crystal, space group, system, theory, remark, result
monoclinic In₃PAsSb, Pm, "-3.6% [100] uniaxial strain, lateral dimensions fixed", B1WC, doubtful, 589 nm extinction coefficient 0.511
trigonal Eu₆Pt₂Au, P-31m, -, PBEsol, -, heat of formation -0.62 eV per atom
orthorhombic TaMoAsP, Imm2, -, LDA, -, density of states within about 0.2 eV of the Fermi energy 0.403 states/eV per atom; mean magnitude of the group velocity on the Fermi surface 4.562 10⁵ m/s
trigonal Ru₅Ni₂Si₂Ge₂, P3m1, -, MACE-MPA-0 (machine-learned potential), -, atomic volume 13.7 Å3/atom
tetragonal TiMnAu₆, P4/mmm, -, MACE-MPA-0 (machine-learned potential), -, heat of formation -0.09 eV per atom
cubic Yb₃InC, Pm-3m, -, r2SCAN, doubtful: two programs disagree under PBEsol, unit-cell parameter a 4.977 Å; average nearest-neighbor distance ⟨dNN⟩ 2.695 Å; shortest Yb–X distance (X in the first shell) 2.488 Å; largest Yb–ligand distance in the first coordination shell 2.488 Å
trigonal Cd₂Mg₂Se₃Te, P3m1, -, TASK, -, calculated electronic band gap 1.96 eV
Ni2Cu7Sn3, P3m1, -, TM, doubtful: it includes the strain energy of another functional's geometry, heat of formation -0.10 eV per atom